GGA-PBEsol gives a (0001)-oriented surface of YZr$_3$ (#194) (5.2 Å thin film) a work function of 3.58 eV.